Simulation summary

CuTa (Cmcm); MACE-MPA-0 (machine-learned potential); B_0 153 GPa
ZrSiC2 (P3m1); GGA-PBEsol; B_0 165 GPa
Cd2Mg2CsAs3 (Pmmm); GGA-PBEsol; B_0 30 GPa
Mg2CaTe3 (Cmcm); PET-OMAD-S (machine-learned potential); B_0 34 GPa
BaPbC4N4S4 (C2); GGA-PBEsol; B_0 23 GPa
OsY (P63/mmc); HSE; B_0 125 GPa
ScRb2Cl5 (P4/mmm); PET-OMat-S (machine-learned potential); B_0 11 GPa
CsAlC2O6 (R-3); PET-OMat-S (machine-learned potential); B_0 59 GPa
RhMoV6 (Cmmm); PET-MAD-S 1.6 (machine-learned potential); B_0 176 GPa
InAgRb2Br4 (P2/m); GGA-PBEsol; B_0 17 GPa
SnLa2CaO6 (R3); r²SCAN; B_0 106 GPa
YLuSbTe (C2/m); PET-OMAD-S (machine-learned potential); B_0 57 GPa
CdMgSi2P4 (I-4); HISS; B_0 88 GPa
Ca2AlF8 (C2/m); GGA-PBEsol; B_0 72 GPa
Ga3In2P4As (R3m); PET-OMat-S (machine-learned potential); B_0 63 GPa
AlCu2Ta (P4/mmm); GGA-PBEsol; B_0 169 GPa